Computed values

Compound	System	Theory	Remark	Result
(101) face of α-cristobalite (SiO2) bearing 4.9 chlorine atoms per square nanometer	tetrakis(ethylmethylamido)hafnium adsorbed, 1.63 nm² cell, gas at 10 Pa	transition-state theory on rev-vdW-DF2//r²SCAN+rVV10	not checked against measurements	log10 of the equilibrium fractional coverage by the intact molecule, ignoring reactions (250 °C) -10.1
O-covered TiN(111) (1 ML O in the sites the next N layer would occupy), 1/3 of the O carrying H	(1-ethyl-1,4-cyclohexadiene)(ethylbenzene)ruthenium adsorbed, 0.93 nm² cell	transition-state theory on optB88-vdW//r²SCAN+rVV10	not checked against measurements; crowded by its periodic images	Arrhenius activation energy of molecular desorption (250 °C) 1.49 eV; log10 of the rate constant of molecular desorption in s⁻¹ (150 °C) 0.7; log10 of the rate constant of molecular desorption in s⁻¹ (250 °C) 4.2; log10 of the rate constant of molecular desorption in s⁻¹ (350 °C) 6.5; log10 of the rate constant of molecular desorption in s⁻¹ (450 °C) 8.1
OH-terminated hexagonal La2O3(0001) at a coverage of 10.0 OH nm⁻²	reaction Ru(dmbd)(CO)3 → RuC9H10O3* (in which the surface's O-H bond parts; Ru(dmbd)(CO)3 = tricarbonyl(2,3-dimethylbutadiene)ruthenium), 1.20 nm² cell	r²SCAN+rVV10	this method missed its lab check on barriers; the slab has a lower form; the surface has many forms, and lower ones may exist	activation barrier (from the adsorbed state) 0.56 eV; transition-state energy (relative to the separated reactants) -0.28 eV
bare Ru(0001)	reaction [C4H9S]* + TiBr4 → Br* + [C4H9S]TiBr3 at a full inhibitor layer of butanethiol (bound by BuSH → C4H9S* + ½ H2; 5.7 per nm²), 1.57 nm² cell, gas at 10 Pa	transition-state theory on optB88-vdW//r²SCAN+rVV10	not checked against measurements; from a constrained structure, not a true saddle; the top may be a constrained point on the way into the layer; with estimated vibrations	log10 of the net rate per site in s⁻¹, ignoring competing reactions (250 °C) -23.4; log10 of the net rate per site in s⁻¹, ignoring competing reactions (400 °C) -18.3; log10 of the net rate per site in s⁻¹, ignoring competing reactions (550 °C) -14.9